Calculated properties

Task: estimate the r2SCAN meta-GGA result for Ag5SbSe4 (space group Cmc21).
Answer: NN Ag–Se separation 2.59 Å and NN Sb–Se separation 2.59 Å

Task: estimate the r2SCAN meta-GGA result for CaSe2 (space group I4/mcm).
Answer: minimum Se–Se interatomic distance 2.40 Å and NN Ca–Se separation 3.08 Å

Task: estimate the r2SCAN meta-GGA result for CuMgO2 (space group I4_1/amd).
Answer: NN Cu–O separation 1.97 Å and NN Mg–O separation 2.08 Å

Q: What does r2SCAN meta-GGA give for Gd2Te4SO14 (space group P-1)?
A: The NN S–O separation is 1.47 Å, the NN Te–O separation is 1.84 Å and the NN Gd–O separation is 2.19 Å.